Simulation summary

crystal	space group	case	functional	WF [eV]
Sc3Zr2Co2	C2/m	(001)-oriented surface, t_film = 7.4 Å	BEEF-vdW	2.86
Mn4GaC2As	P-6m2	(11-20)-oriented surface, t_film = 4.4 Å	DFT (LDA)	4.65
CaNiRuGe2	I-4m2	(100)-oriented surface, t_film = 4.0 Å	optB86b-vdW	4.44
Pd4NiIn5	P4/mmm	(110)-oriented surface, t_film = 4.5 Å	DFT-HSE06	4.45